Simulation summary

Task: estimate the LAK result for TaSb2VO10 (#38).
Answer: computed E_g^dir 2.097 eV